Computed values

Calculations on Nb3VNi8 (Immm) with PET-OMat-S (machine-learned potential) yield a bulk modulus B of 194 GPa. With DFT-PBEsol, we obtain for the Ag-Al compound AgAl$_7$ (Fm$\bar{3}$m) a lowest Γ-point phonon frequency excluding acoustic modes (imaginary reported as negative) of 80.24 1/cm, an EPC constant λ of 0.423 and an average distance an electron travels between collisions at 300 K of 12.72 nm.